Relaxed structures from a DFT study of the gas-phase ligand exchange RhF6 + Zn(C2H5)2 → Rh(C2H5)F5 + Zn(C2H5)F

They can include metastable forms and fragments. Learned potentials proposed many of the starting structures.

The products' complex (4 C, 6 F, 10 H, 1 Rh and 1 Zn atoms, quartet), relaxed in ωB97X-D3(BJ):
22
pbc="F F F"
Rh -1.025 -0.505 0.584
F 0.614 -0.595 1.372
F -0.154 0.372 -0.937
F -1.209 1.654 1.121
F -0.121 3.654 -1.564
F -2.6 -0.329 -0.295
F -1.808 -1.308 2.055
Zn -0.255 2.367 -0.336
C -0.804 -2.367 -0.258
H -0.04 -2.776 0.418
H -0.384 -2.095 -1.236
C -2.081 -3.154 -0.298
H -2.51 -3.289 0.704
H -1.834 -4.151 -0.704
H -2.827 -2.691 -0.958
C 1.869 2.461 0.642
H 1.614 1.814 1.49
H 1.811 3.544 0.812
C 2.746 1.946 -0.446
H 2.545 0.887 -0.669
H 3.807 2.018 -0.129
H 2.646 2.541 -1.367

The reactants' complex (4 C, 6 F, 10 H, 1 Rh and 1 Zn atoms, quartet), relaxed in ωB97X-D3(BJ):
22
pbc="F F F"
Rh -0.736 -1.365 2.026
F -0.49 -1.329 -0.066
F -0.864 -1.163 3.878
F 1.009 -0.354 1.889
F -1.324 0.528 1.633
F -2.438 -2.014 1.957
F 0.098 -2.972 2.239
Zn 0.147 0.463 0.273
C -1.176 1.852 -1.017
H -0.435 2.061 -1.802
H -1.253 2.592 -0.208
C -2.354 1.002 -1.327
H -2.098 0.147 -1.97
H -2.843 0.637 -0.412
H -3.098 1.617 -1.876
C 2.272 0.57 -0.629
H 2.656 1.119 0.242
H 2.022 1.171 -1.515
C 2.633 -0.862 -0.792
H 2.572 -1.407 0.161
H 3.686 -0.922 -1.139
H 2.012 -1.371 -1.544

The products' complex (4 C, 6 F, 10 H, 1 Rh and 1 Zn atoms, quartet), relaxed in ωB97X-D3(BJ):
22
pbc="F F F"
Rh -1 0.858 0.501
F 0.759 0.89 -0.373
F 3.699 0.238 1.138
F -1.238 -0.794 -0.228
F -0.649 2.516 1.139
F 0.33 -0.017 2.06
F -2.631 0.773 1.369
Zn 1.936 -0.027 1.071
C -2.04 1.732 -1.042
H -2.66 0.888 -1.371
H -2.637 2.47 -0.493
C -1.104 2.291 -2.073
H -1.726 2.782 -2.844
H -0.505 1.511 -2.56
H -0.432 3.05 -1.649
C 1.789 -2.198 0.194
H 1.188 -1.854 -0.658
H 2.872 -2.264 0.038
C 1.14 -3.029 1.246
H 0.129 -2.669 1.488
H 1.04 -4.07 0.878
H 1.74 -3.075 2.169

The reactants' complex (4 C, 6 F, 10 H, 1 Rh and 1 Zn atoms, quartet), relaxed in ωB97X-D3(BJ):
22
pbc="F F F"
Rh 2.095 -1.07 -0.989
F 2.584 -0.484 -2.645
F 1.421 -1.364 0.894
F 3.886 -1.32 -0.526
F 2.005 0.801 -0.23
F 0.049 -0.651 -1.264
F 1.939 -2.833 -1.424
Zn 0.227 0.188 0.468
C -1.353 -0.846 1.805
H -2.09 -0.03 1.802
H -0.662 -0.877 2.658
C -1.651 -2.105 1.074
H -2.144 -1.923 0.108
H -0.743 -2.704 0.913
H -2.345 -2.715 1.689
C -0.462 2.377 0.229
H 0.377 2.751 0.832
H -1.429 2.281 0.742
C -0.43 2.571 -1.244
H 0.569 2.367 -1.658
H -0.668 3.633 -1.466
H -1.175 1.954 -1.767

An intermediate (4 C, 6 F, 10 H, 1 Rh and 1 Zn atoms, quartet), relaxed in ωB97X-D3(BJ):
22
pbc="F F F"
Rh -0.345 1.312 2.654
F -1.844 -1.944 -0.364
F 0.111 3.082 2.638
F -0.469 1.285 0.678
F -1.011 -0.488 2.341
F 1.389 0.697 2.504
F -0.41 1.144 4.466
Zn -0.758 -0.656 0.27
C 1.322 -1.657 0.421
H 0.974 -2.578 -0.065
H 1.28 -1.634 1.517
C 2.289 -0.766 -0.276
H 2.269 0.257 0.129
H 3.316 -1.147 -0.1
H 2.137 -0.745 -1.365
C -0.665 0.238 -2.056
H 0.157 0.946 -1.903
H -0.412 -0.747 -2.466
C -2.057 0.746 -2.209
H -2.795 -0.048 -2.02
H -2.219 1.101 -3.247
H -2.257 1.603 -1.547
